Computed values

Calculations on Ru2SrBaO6 [I-42m] with DFT-HSE06 (remark: doubtful: it includes the strain energy of another functional's geometry) yield a formation energy of -1.82 eV per atom. With MS-B86bl, we obtain for PtCa2P [Amm2] (remark: doubtful: it includes the strain energy of another functional's geometry) a formation energy of -0.92 eV per atom. Calculations on Ir2Ba2SO3 [Pm] with MACE-MPA-0 (machine-learned potential) yield a formation energy of -1.42 eV per atom. Calculations on BiBO3 [P21/c] with MACE-MPA-0+D3(BJ) (machine-learned potential) yield a formation energy of -2.09 eV per atom. With PBEsol+D3, we obtain for ordered CdS0.5Te0.5 [Pmn21] (remark: doubtful: it includes the strain energy of another functional's geometry) a formation energy of -0.47 eV per atom. Calculations on Cu6NiCo3 [C2] with DFT-PBEsol yield a formation energy of 0.08 eV per atom. Calculations on MoCr6V5Ge4 [C2] with DFT-r2SCAN yield a formation energy of -0.18 eV per atom. With rVV10, we obtain for a 2D form of NbTe5 [Cmcm] (1-layer slab) a formation energy of -0.05 eV per atom.